| compound | method | remark | formation energy (against CH4(g), H2O(g) and H2(g)) [eV] |
|---|---|---|---|
| CH2CHCCH2O on the (10-11) surface of ruthenium | rev-vdW-DF2 | this method missed its lab check | 2.32 |